{"formula": "CsTcBr6", "sg": "C2/m, No. 12", "xc": "r²SCAN+rVV10", "plasma energy [eV]": 1.14, "Fermi-surface rms average of vF [×10⁵ m/s]": 1.75, "λ × ρ0 [×10⁻¹⁶ Ω m²]": 75.4, "minimum plasma frequency [eV]": 0.52, "max. plasma freq. [eV]": 1.62, "electrical resistivity times electron mean free path (ρ·λ) for transport along the best axis [×10⁻¹⁶ Ω m²]": 39.5}
{"formula": "Y2Cu3Sn6", "sg": "I4mm, No. 107", "xc": "r²SCAN", "plasma energy [eV]": 4.19, "Fermi-surface rms average of vF [×10⁵ m/s]": 7.30, "λ × ρ0 [×10⁻¹⁶ Ω m²]": 21.7, "minimum plasma frequency [eV]": 3.07, "max. plasma freq. [eV]": 4.65, "electrical resistivity times electron mean free path (ρ·λ) for transport along the best axis [×10⁻¹⁶ Ω m²]": 18.1}
{"formula": "Rh3Pt3B2", "sg": "Cmcm", "xc": "r²SCAN", "plasma energy [eV]": 4.60, "Fermi-surface rms average of vF [×10⁵ m/s]": 4.07, "λ × ρ0 [×10⁻¹⁶ Ω m²]": 10.9, "minimum plasma frequency [eV]": 3.20, "max. plasma freq. [eV]": 6.27, "electrical resistivity times electron mean free path (ρ·λ) for transport along the best axis [×10⁻¹⁶ Ω m²]": 6.01}
{"formula": "Zr2Co3", "sg": "Immm, No. 71", "xc": "r²SCAN", "plasma energy [eV]": 2.61, "Fermi-surface rms average of vF [×10⁵ m/s]": 2.08, "λ × ρ0 [×10⁻¹⁶ Ω m²]": 16.9, "minimum plasma frequency [eV]": 2.05, "max. plasma freq. [eV]": 3.26, "electrical resistivity times electron mean free path (ρ·λ) for transport along the best axis [×10⁻¹⁶ Ω m²]": 12.7}
{"formula": "DyZn3", "sg": "Pnma, No. 62", "xc": "r²SCAN", "plasma energy [eV]": 3.74, "Fermi-surface rms average of vF [×10⁵ m/s]": 4.80, "λ × ρ0 [×10⁻¹⁶ Ω m²]": 17.8, "minimum plasma frequency [eV]": 3.26, "max. plasma freq. [eV]": 4.17, "electrical resistivity times electron mean free path (ρ·λ) for transport along the best axis [×10⁻¹⁶ Ω m²]": 14.1}
{"formula": "Y2ScRhAl3Si2", "sg": "Amm2, No. 38", "xc": "r²SCAN", "plasma energy [eV]": 2.72, "Fermi-surface rms average of vF [×10⁵ m/s]": 4.35, "λ × ρ0 [×10⁻¹⁶ Ω m²]": 30.4, "minimum plasma frequency [eV]": 2.59, "max. plasma freq. [eV]": 2.92, "electrical resistivity times electron mean free path (ρ·λ) for transport along the best axis [×10⁻¹⁶ Ω m²]": 24.0}
{"formula": "Rb4NaCr3Br12", "sg": "Im-3m, No. 229", "xc": "r²SCAN+U+rVV10", "plasma energy [eV]": 1.22, "Fermi-surface rms average of vF [×10⁵ m/s]": 4.52, "λ × ρ0 [×10⁻¹⁶ Ω m²]": 158, "spin polarization of the current [%]": 100}
{"formula": "Pd6ZnIn", "sg": "P4/mmm, No. 123", "xc": "r²SCAN", "plasma energy [eV]": 5.54, "Fermi-surface rms average of vF [×10⁵ m/s]": 4.50, "λ × ρ0 [×10⁻¹⁶ Ω m²]": 8.91, "minimum plasma frequency [eV]": 5.45, "max. plasma freq. [eV]": 5.72, "electrical resistivity times electron mean free path (ρ·λ) for transport along the best axis [×10⁻¹⁶ Ω m²]": 8.46}
{"formula": "Au2ZnSn", "sg": "Pmmn, No. 59", "xc": "r²SCAN", "plasma energy [eV]": 6.80, "Fermi-surface rms average of vF [×10⁵ m/s]": 10.7, "λ × ρ0 [×10⁻¹⁶ Ω m²]": 11.7, "minimum plasma frequency [eV]": 6.11, "max. plasma freq. [eV]": 7.48, "electrical resistivity times electron mean free path (ρ·λ) for transport along the best axis [×10⁻¹⁶ Ω m²]": 10.1}
{"formula": "LaTiPt2Cu", "sg": "I-4m2", "xc": "r²SCAN", "plasma energy [eV]": 3.28, "Fermi-surface rms average of vF [×10⁵ m/s]": 3.25, "λ × ρ0 [×10⁻¹⁶ Ω m²]": 15.9, "minimum plasma frequency [eV]": 2.55, "max. plasma freq. [eV]": 3.59, "electrical resistivity times electron mean free path (ρ·λ) for transport along the best axis [×10⁻¹⁶ Ω m²]": 13.5}
{"formula": "G-phase Ta6Ni16Ge7", "xc": "r²SCAN", "plasma energy [eV]": 1.82, "Fermi-surface rms average of vF [×10⁵ m/s]": 1.65, "λ × ρ0 [×10⁻¹⁶ Ω m²]": 28.8}
{"formula": "RbMn4S8", "sg": "R-3m", "xc": "r²SCAN", "plasma energy [eV]": 1.30, "Fermi-surface rms average of vF [×10⁵ m/s]": 2.46, "λ × ρ0 [×10⁻¹⁶ Ω m²]": 78.6, "minimum plasma frequency [eV]": 0.25, "max. plasma freq. [eV]": 1.58, "electrical resistivity times electron mean free path (ρ·λ) for transport along the best axis [×10⁻¹⁶ Ω m²]": 53.2}